Computed values

- GaAs (space group F-43m, No. 216), under uniaxial tension along [210], all other stress components relaxed: RPBE true stress at 15% tensile strain 9.77 GPa, true stress at 17.5% tensile strain 10.6 GPa, true stress at 20% tensile strain 11.1 GPa, true stress at 22.5% tensile strain 11.4 GPa, true stress at 25% tensile strain 11.6 GPa, true stress at 27.5% tensile strain 11.6 GPa
- monoclinic HfO2, complex of a C atom occupying an O lattice site and an Y atom occupying a Hf lattice site, charge +3, at a 3-fold site of O, C1 symmetry, local vibrational mode: the 2nd highest of 2: PBEsol at r2SCAN's lattice (remark: its lab check passed, but had no case like this) harmonic frequency 1266 cm^-1
- PbTiO3 (perovskite), (001) film at +2% biaxial strain, space group Amm2: r2SCAN+rVV10 (remark: not checked against measurements) calculated Eg 2.4 eV
- amorphous InGaZnO4 of low density (5.24 g/cm³), O atom (bonded to 2 In and 1 Zn; 3.83 Å from the defect) at an O vacancy (charge 0; the missing O was bonded to 1 In, 1 Ga and 1 Zn; nearest metals Ga at 1.5 Å, In at 1.9 Å, Zn at 3.0 Å, Zn at 3.4 Å and Zn at 3.7 Å): LAK on r2SCAN geometries (remark: such values missed their lab check; a learned potential made the glass) ¹⁷O C_Q 4.26 MHz
- a parallel bilayer of GaSe sliding from AbbA BccB to AbbA CaaC stacking, sites lettered from the bottom, anions in capitals: LDA (remark: not checked against measurements; the LDA lacks long-range dispersion) interlayer adhesion energy 8.91 meV/Å²
- gas-phase dissociative ionization e⁻ + Mg(NEtMe)(OH) → Mg(NEtMe)⁺ (rearranged) + OH + 2 e⁻: PBE0-D3(BJ)//ωB97X-D3(BJ) (remark: not checked against measurements) thermochemical threshold Eth(0 K) 11.14 eV
- CH3I adsorbed on the Rh(111) surface: rev-vdW-DF2 (remark: this method missed its lab check) ΔE_ads (negative for stable adsorption) -1.20 eV, formation energy E_f with respect to gaseous CH4, HI and H2 -0.54 eV
- α-Al2O3 (space group R-3c), Ge on Al's site next to a vacancy of Al, charge 0, spin 1, about C1 symmetry, nucleus: O with 3 Al at 1.87 to 1.94 Å, with the most spin, mean of 2 alike: DD-PBE0 on HSE06 geometries (remark: the ground state is unsure) ¹⁷O A_iso -29.0 MHz, electron–nuclear dipolar coupling constant T for ¹⁷O (A∥ = A_iso + 2T) -63.9 MHz, e²qQ/h for ¹⁷O -13.9 MHz, Voronoi spin population of the atom 0.828 electrons
- bare Al(111), surface Al atom (bonded to 6 Al, and to Cl of the adsorbate; 0.4 Å above the adsorbate-free surface's top heavy atom) beside intact adsorbed MoO2Cl2, coverage 0.91 per nm²: r2SCAN+rVV10 (remark: partly dissociated, with a bond stretched by over 18%; at best metastable, as a reacted form is lower) min. Al-Al bond distance 2.81 Å, largest bonded Al–Al distance 2.91 Å, Al–Cl bond length to the adsorbate 2.39 Å
- amorphous In-Zn-O with In:Zn = 1:1, O atom (bonded to 3 In and 1 Zn at 2.03 to 2.23 Å), pristine, quenched model 3: LAK on r2SCAN geometries (remark: such values missed their lab check; a learned potential made the glass) ¹⁷O C_Q -2.79 MHz
- atomic N adsorbed on bare α-quartz SiO2(0001), closed by siloxane bridges, coverage 0.70 per nm², reacted: NO (with O from the surface, on Si): RPBE-D3//r2SCAN+rVV10 (remark: not checked against measurements; other products may be lower) reactive adsorption energy from the gas (negative if exothermic) -0.72 eV
- gas-phase reaction Si2Cl6 + H2O → Si(SiCl3)Cl2(OH) + HCl: ωB97M-V//PBE0-D3(BJ) (remark: not checked against measurements; the barrier from the reactants' complex may be much higher) apparent enthalpy barrier of the single step at 298 K, relative to infinitely separated reactants 61.2 kJ mol⁻¹, one-step free-energy barrier at T = 298 K and p = 1 bar, measured from the isolated reactants 105 kJ mol⁻¹, one-step free-energy barrier at T = 500 K and p = 1 bar, measured from the isolated reactants 135 kJ mol⁻¹, one-step free-energy barrier at T = 700 K and p = 1 bar, measured from the isolated reactants 164 kJ mol⁻¹
- gas-phase reaction WF6 + SiH(OSiH3)3 → WHF5 + SiF(OSiH3)3, second reactant: a molecular model of a hydride; surface modeled: silica: transition-state theory with Eckart tunneling on PBE0-D3(BJ)//ωB97X-D3(BJ) (remark: not checked against measurements) log10 rate constant (cm3 molecule-1 s-1, 100 °C, high-P limit) -28.1, log10 rate constant (cm3 molecule-1 s-1, 200 °C, high-P limit) -25.4, log10 rate constant (cm3 molecule-1 s-1, 300 °C, high-P limit) -23.6, log10 rate constant (cm3 molecule-1 s-1, 400 °C, high-P limit) -22.3
- reaction between adsorbed Ti(CH3CH(CH3)O)(NH2) and adsorbed atomic hydrogen giving adsorbed Ti(NH2) and CH3CH(CH3)OH on the (100) surface of TiN terminated by nitrogen and titanium: rev-vdW-DF2 (remark: this method missed its lab check) ΔE‡ from the separately adsorbed reactants 2.36 eV
- interstitial hydrogen in amorphous indium gallium zinc oxide (In:Ga:Zn = 2:2:1): DD-PBE0 (remark: a learned potential made the glass; not checked against measurements) SD over samples of ε(+1/-1) (most stable site for each charge, hydride only at q = -1) 0.12 eV
- TiSi2 (space group Fddd, No. 70), Mn atom occupying a Ti lattice site, a shortest, b intermediate, c longest: PBEsol + defect scattering theory (remark: not checked against measurements; it's magnetic in only some functionals) average residual resistivity per at.% over crystal directions, dilute limit 16.4 μΩ cm per at.%